Computed values

Crystal; Symmetry; Method; Remark; Smallest vertical gap relative to the band gap Eg, both from DD-r2SCANH [eV]
ZnSn3Nb2O9; Cm; DD-r²SCANH with spin-orbit coupling; -; 0.67
rhombohedral K2Sn2O3; R-3m; DD-r²SCANH with spin-orbit coupling; -; 0.00
Ba4SnS5; R-3m; DD-r²SCANH with spin-orbit coupling; -; 0.43
LaGaTeO6; P-31c; DD-r²SCANH with spin-orbit coupling; -; 0.05
Cd2SnSiP4; I-4; DD-r²SCANH with spin-orbit coupling; -; 0.00
In2TeS4; I4/m; DD-r²SCANH with spin-orbit coupling; -; 0.23
ordered Ga0.75Al0.25Sb; P-43m; DD-r²SCANH with spin-orbit coupling; -; 0.04
Cd3TeSe2; Fdd2; DD-r²SCANH with spin-orbit coupling; -; 0.00
HoAgTeS; P3m1; DD-r²SCANH; 4f levels left out; 0.72
zincblende MgTe; -; DD-r²SCANH with spin-orbit coupling; -; 0.00
Sr2TaN3; C2/c; DD-r²SCANH with spin-orbit coupling; -; 0.04
SrZn(SeO3)2; P21/c; DD-r²SCANH with spin-orbit coupling; -; 0.05
LiNbO3-type ZnSnO3; R3c; DD-r²SCANH with spin-orbit coupling; -; 0.00
BaLaCuSe3; Pnma; DD-r²SCANH with spin-orbit coupling; -; 0.00
Zr2ON2; C2/m; DD-r²SCANH with spin-orbit coupling; -; 0.26
GaAl2N3; Cm; DD-r²SCANH with spin-orbit coupling; -; 0.00
Li4As2O7; P-1; DD-r²SCANH with spin-orbit coupling; -; 0.05
KSmSe2; R-3m; DD-r²SCANH; 4f levels left out; 0.73
Sc4In2O9; P-3c1; DD-r²SCANH with spin-orbit coupling; -; 0.00
CsSb2O4(PO4); C2/m; DD-r²SCANH with spin-orbit coupling; -; 0.16
Hf3SnO8; P1; DD-r²SCANH with spin-orbit coupling; -; 0.03
wurtzite-derived orthorhombic ZnSnN2; Pna21; DD-r²SCANH with spin-orbit coupling; -; 0.00
Cd3Zn2Se4S; Imm2; DD-r²SCANH with spin-orbit coupling; -; 0.00
Ruddlesden–Popper Sr3Ti2O7; I4/mmm; DD-r²SCANH with spin-orbit coupling; -; 0.26